DFT results

tetragonal BiSmO2Br2 (P4mm) (superlattice with 1/1 periodicity) was studied in LDA (VWN) (remark: doubtful: the average over energy may be far from the value at the Fermi level itself, and can even change the other way), where its N(E) within ~0.4 eV of EF equals 1.419 states/eV per atom.
tetragonal Al2RuCu (P4/mmm) (superlattice with 1/1 periodicity) was studied in HSE, where its N(E) within ~0.4 eV of EF equals 0.209 states/eV per atom.
tetragonal Mn2B (I4/mcm) was studied in PBEsol+SOC, where its N(E) within ~0.4 eV of EF equals 0.976 states/eV per atom.
rhombohedral CuGeAsTe (R3m) was studied in OFR2, where its N(E) within ~0.4 eV of EF equals 0.297 states/eV per atom.
Within r²SCAN, Cu6SiGe (Pmm2) (1 + 1 superlattice) is found to have a N(E) within ~0.4 eV of EF of 0.258 states/eV per atom.
Within r²SCAN, orthorhombic Al2Ta (Pnma) is found to have a N(E) within ~0.4 eV of EF of 0.364 states/eV per atom.
Within HSE, Ge2SnPbC2 (Imm2) (1 + 1 superlattice) (remark: doubtful: the cells may differ in a second way, such as a distortion that only some of them made, so their differences needn't come from the stated change) is found to have a N(E) within ~0.4 eV of EF of 0.202 states/eV per atom.
orthorhombic Cu2BeSiSe4 (Amm2) was studied in r²SCAN, where its N(E) within ~0.4 eV of EF equals 0.158 states/eV per atom.
Within r²SCAN, cubic ScBaN3 (Pm-3m) is found to have a N(E) within ~0.4 eV of EF of 1.063 states/eV per atom.
Within GGA-PBEsol, tetragonal CuLiRu2Sc4 (P4/nmm) (superlattice with 2/2 periodicity) is found to have a N(E) within ~0.4 eV of EF of 0.580 states/eV per atom, a GH of 39.97 GPa, a Hill Young's modulus EH of 107.0 GPa, a ν_VRH of 0.338, a longitudinal wave velocity of the polycrystalline aggregate of 5.348 km/s and an isotropic aggregate VS of 2.645 km/s.
Within SOGGA11, orthorhombic InIr2Ca2 (Immm) is found to have a N(E) within ~0.4 eV of EF of 0.490 states/eV per atom.
Within r²SCAN, VCoSi2 (P4/nmm) is found to have a N(E) within ~0.4 eV of EF of 0.628 states/eV per atom.
Within DFT-LDA, B2 MnNi is found to have a N(E) within ~0.4 eV of EF of 0.737 states/eV per atom, a spin polarization near the Fermi level of -45.15 % and a largest on-site spin moment of 3.610 Bohr magnetons.
Within r²SCAN, Heusler Co2MnSi (Fm-3m) is found to have a N(E) within ~0.4 eV of EF of 0.304 states/eV per atom, a spin polarization near the Fermi level of 85.85 %, a largest on-site spin moment of 3.153 Bohr magnetons and an element-resolved orbital moment for the most magnetic element of 0.010 Bohr magnetons. In the lab, it shows an ordered moment of 3.6 μB (L21, for Mn).
trigonal Sn2Hf2S2Se5Te (P3m1) (superlattice with 2/2 periodicity) was studied in HSE06+D3(BJ), where its N(E) within ~0.4 eV of EF equals 0.081 states/eV per atom.
Within DFT-LDA, B2 GaCo is found to have a N(E) within ~0.4 eV of EF of 0.598 states/eV per atom.